First-principles data

Formula & Symmetry & Case & Functional & Remark & DOS within ~0.4 eV of E$_{F}$ [states/eV per atom] \\
\hline
TiIrSi$_{2}$ & P2$_{1}$/m, #11 & $\mathrm{Ti_{Ir}}^{0}$ center, 32-atom cell & LAK & - & 0.475 \\
LaCd$_{4}$ & Fmmm, #69 & - & PBEsol+D3(BJ) & - & 0.670 \\
ordered WSe$_{0.5}$Te$_{1.5}$ & Pm, #6 & - & optB86b-vdW & - & 0.274 \\
Mg3Cu3As4 & P-43m & neutral Mg vacancy, 40-atom cell & GGA-PBE & - & 0.389 \\
Ti$_{2}$CuAl & Pmmm, #47 & $\mathrm{v_{Cu}}^{0}$ center, 32-atom cell & WC & - & 0.981 \\
Ni$_{3}$S$_{4}$ & I4$_{1}$/amd, #141 & - & LDA & - & 0.630 \\
IrO2 & Pa-3 & Al substituting for Ir, 25% Al & GGA-PBEsol & - & 0.545 \\
Sn$_{2}$Si$_{6}$C$_{7}$Ge & P3m1, #156 & $\mathrm{P_{C}}$ center (site 5 of 7), 14.3% P & rSCAN & doubtful & 0.188 \\
WGeSi & I4mm & Hf substituting for W, 1 in 9 & GGA-PBE & - & 0.242 \\
MoReS$_{2}$Te$_{2}$ & Imm2, #44 & $\mathrm{Nb_{Mo}}$ center, 1 in 4 & r²SCAN & - & 0.433 \\
WTiMo₂Te₈ & Cm & point defect Bi_Te (site 2 of 4), 1 in 16 & r²SCAN & doubtful: the average over energy may be far from the value at the Fermi level itself, and can even change the other way & 0.373 \\
NbWMo2S8 & Pmm2 & neutral S vacancy (site 4 of 4), 24-atom cell & rev-vdW-DF2 & - & 0.238 \\
PtCuAsS$_{2}$ & Cmc2$_{1}$, #36 & $\mathrm{Ni_{Pt}}$ center, 1 in 6 & GGA-PBEsol & - & 0.294 \\
romarchite (SnO) & - & $\mathrm{v_{O}}^{0}$ center, under +0.5% of biaxial strain in the (001) plane, 32-atom cell & optB86b-vdW & - & 0.051 \\
MgAl$_{2}$ & I4$_{1}$/amd, #141 & $\mathrm{Zn_{Al}}$ center, under +1.5% of biaxial strain in the (001) plane, 1 in 16 & GGA-PBEsol & - & 0.420 \\
Th$_{2}$AlH$_{4}$ & I4/mcm, #140 & - & optB88-vdW & - & 0.294 \\